Calculated properties

A Cl atom (bonded to W) of intact adsorbed WCl5 on clean Al(111) (surface concentration Γ = 0.91 nm⁻²) was studied in r²SCAN on r²SCAN+rVV10 geometries (remark: may be in another magnetic state), where its atoms-in-molecules (AIM) charge on Cl in the ground state equals -0.54 e.

Cl trapped at a vacancy of Mo in Mo2C (Pbcn) (Cl next to 3 Mo and 4 C, host C displaced off the lattice sites) was studied in r2SCAN, where its QTAIM atomic charge q(Cl) equals -0.64 e and its volume of the Cl atom's Bader basin equals 15.5 Å^3.

A Cl atom (bonded to Mo, and to Zn of the surface) of intact adsorbed MoO2Cl2 on adsorbate-free wurtzite-type ZnO(101̄0) (surface concentration Γ = 0.75 nm⁻²) was studied in r²SCAN on r²SCAN+rVV10 geometries (remark: partly dissociated, with a bond stretched by over 18%; at best metastable, as a reacted form is lower), where its atoms-in-molecules (AIM) charge on Cl in the ground state equals -0.61 e, its atoms-in-molecules (AIM) charge on Cl with the core vacancy present and its charge counted equals 0.05 e and its Bader electron gain ΔN of the adsorbate in response to core ionization (overestimates the transferred charge) equals 0.27.

Within r2SCAN, Cl bound to the Hf vacancy in HfC (hafnium carbide) (Fm3̄m) (Cl coordinated by 5 Hf and 5 C, host C displaced from the lattice sites) is found to have a QTAIM atomic charge q(Cl) of -0.84 e and a volume of the Cl atom's Bader basin of 17.7 Å^3.

A Cl atom (bonded to Ge of the surface) of the adsorbed product of the step TiCl4 → TiCl3* + Cl* on clean Ge(100)-p(2×2) with buckled dimers (surface concentration Γ = 0.78 nm⁻²) was studied in r²SCAN on r²SCAN+rVV10 geometries (remark: the product may have lower forms), where its atoms-in-molecules (AIM) charge on Cl in the ground state equals -0.56 e, its atoms-in-molecules (AIM) charge on Cl with the core vacancy present and its charge counted equals 0.07 e and its Bader electron gain ΔN of the adsorbate in response to core ionization (overestimates the transferred charge) equals 0.29.

Within r²SCAN on r²SCAN+rVV10 geometries, a Cl atom (in Cl3Ti; bonded to Ti; Cl-Ti 2.27 Å) of the adsorbed product of the step TiCl4 → TiCl3* + Cl* on clean MgO(100) surface (surface concentration Γ = 0.71 nm⁻²) (remark: the product may have lower forms) is found to have an atoms-in-molecules (AIM) charge on Cl in the ground state of -0.61 e, an atoms-in-molecules (AIM) charge on Cl with the core vacancy present and its charge counted of 0.05 e and a Bader electron gain ΔN of the adsorbate in response to core ionization (overestimates the transferred charge) of 0.23.

A Cl atom (bonded to Zr, and to Ti of the surface; one of 3 alike) of intact adsorbed ZrCl4 on bare TiO₂ anatase (101) surface (surface concentration Γ = 0.86 nm⁻²) was studied in r²SCAN on r²SCAN+rVV10 geometries, where its atoms-in-molecules (AIM) charge on Cl in the ground state equals -0.61 e, its atoms-in-molecules (AIM) charge on Cl with the core vacancy present and its charge counted equals 0.05 e, its Bader electron gain ΔN of the adsorbate in response to core ionization (overestimates the transferred charge) equals 0.26 and its full span of initial-state Cl 2p3/2 XPS shifts within the set of like atoms (highest − lowest) equals 0.11 eV.

Within r²SCAN on r²SCAN+rVV10 geometries, a Cl atom (in ClMoO2; bonded to Mo) of reacted MoO2Cl2 (split into ClMoO2 (on W) and Cl (on W)) on 0.5 ML O(3-fold hollow)/W(110)-(2×1) (surface concentration Γ = 0.88 nm⁻²) (remark: other products may be lower) is found to have an atoms-in-molecules (AIM) charge on Cl in the ground state of -0.49 e, an atoms-in-molecules (AIM) charge on Cl with the core vacancy present and its charge counted of 0.04 e and a Bader electron gain ΔN of the adsorbate in response to core ionization (overestimates the transferred charge) of 0.75.

A Cl atom (bonded to Hf, and to Al of the surface; one of 3 alike) of intact adsorbed HfCl4 on bare α-Al2O3(1-102) (coverage 0.82 per nm²) was studied in r²SCAN on r²SCAN+rVV10 geometries, where its atoms-in-molecules (AIM) charge on Cl in the ground state equals -0.70 e, its atoms-in-molecules (AIM) charge on Cl with the core vacancy present and its charge counted equals 0.02 e, its Bader electron gain ΔN of the adsorbate in response to core ionization (overestimates the transferred charge) equals 0.18 and its full span of initial-state Cl 2p3/2 XPS shifts within the set of like atoms (highest − lowest) equals 0.25 eV.

Within r²SCAN on r²SCAN+rVV10 geometries, a Cl atom (in C2H5Cl3W; bonded to W; accepting an H bond from O; one of 3 alike) of the adsorbed product of the step O-WCl4* + BEt3 → O-WEtCl3* + BEt2Cl (earlier: WCl5 binds at O-H and loses Cl as HCl) on α-cristobalite SiO₂(101) slab with single (Q3) silanols at a coverage of 4.9 nm⁻² (surface concentration Γ = 0.61 nm⁻²) (remark: the product may have lower forms) is found to have an atoms-in-molecules (AIM) charge on Cl in the ground state of -0.55 e, an atoms-in-molecules (AIM) charge on Cl with the core vacancy present and its charge counted of 0.08 e, a Bader electron gain ΔN of the adsorbate in response to core ionization (overestimates the transferred charge) of 0.16 and a full span of initial-state Cl 2p3/2 XPS shifts within the set of like atoms (highest − lowest) of 0.46 eV.

A Cl atom (bonded to Si, and to Ir of the surface) of intact adsorbed SiCl2 on Ir(111) surface with a 1/4 ML (2×2) oxygen overlayer in fcc hollow sites (surface concentration Γ = 0.98 nm⁻²) was studied in r²SCAN on r²SCAN+rVV10 geometries (remark: a bond of the surface opens), where its atoms-in-molecules (AIM) charge on Cl in the ground state equals -0.58 e, its atoms-in-molecules (AIM) charge on Cl with the core vacancy present and its charge counted equals -0.04 e and its Bader electron gain ΔN of the adsorbate in response to core ionization (overestimates the transferred charge) equals 0.66.

Within r²SCAN on r²SCAN+rVV10 geometries, a Cl atom (bonded to Ta; Cl-Ta 2.22 Å) of intact adsorbed TaCl5 on clean β-Si₃N₄(0001) surface (surface concentration Γ = 0.67 nm⁻²) (remark: the surface is metastable, as it has a lower form; partly dissociated, with a bond stretched by over 18%) is found to have an atoms-in-molecules (AIM) charge on Cl in the ground state of -0.40 e.

Within r2SCAN, a complex of a titanium-for-silicon substitution and a chlorine-for-carbon substitution in 4H-silicon carbide (P6₃mc) (4H polytype, charge +3, on the C site with 4 Si at 1.89 Å and the Si site with 4 C at 1.88 to 1.89 Å, atom: Cl with 3 Si at 2.29 to 2.30 Å and 1 Ti at 2.53 Å, part of the defect) is found to have a QTAIM atomic charge of Cl in the ground state of -0.88 e.

Migration of the chlorine interstitial in TaSi₂ (tantalum disilicide) (P6₂22) (highest saddle point for 3D diffusion, Cl coordinated by 5 Ta and 6 Si, host Si displaced from lattice sites) was studied in r2SCAN, where its QTAIM atomic charge q(Cl) equals -0.77 e and its volume of the Cl atom's Bader basin equals 15.4 Å^3.

Within r²SCAN on r²SCAN+rVV10 geometries, a Cl atom (in Cl3Zr; bonded to Zr) of the adsorbed product of the step O-H* + ZrCl4 → O-ZrCl3* + HCl on (0001)-oriented hexagonal La₂O₃ with a hydroxylated surface carrying 10.0 OH sites per nm² (surface concentration Γ = 0.83 nm⁻²) (remark: one of several forms of this termination; the surface is metastable, as it has a lower form; the product may have lower forms; a little less sure, as it converged slowly) is found to have an atoms-in-molecules (AIM) charge on Cl with the core vacancy present and its charge counted of 0.05 e and a Bader electron gain ΔN of the adsorbate in response to core ionization (overestimates the transferred charge) of 0.22.

Cl bound to the Ni vacancy in Ni₃Si (trinickel silicide) (Pm3̄m) (Cl coordinated by 4 Ni and 4 Si) was studied in r2SCAN, where its QTAIM atomic charge q(Cl) equals -0.58 e and its volume of the Cl atom's Bader basin equals 13.2 Å^3.